DFT results

At the r²SCAN+D3(BJ) level, HfZrSnSe6 in P312 (-0.5% biaxial strain in the (0001) plane) shows a lattice parameter a of 6.543 Å, a unit-cell parameter c of 6.275 Å, a mass per unit volume of 6.155 g/cm^3, a mean nearest-neighbour distance of 2.679 Å, a minimum first-shell coordination distance d_min of Zr of 2.696 Å and a maximum first-shell bond length around zirconium of 2.696 Å.